Calculated properties

## freestanding monolayer h-BN, recoil ejection of N from the surface, highest-lying N (3 N-B bonds to the surface) kicked 25° from the outward normal at a random open azimuth, 4.06 nm² in-plane cell, 0 K
RPBE on r2SCAN geometries results
remark: not checked against measurements
frozen-atom removal energy (to take neutral N far away with every atom frozen): 12.57 eV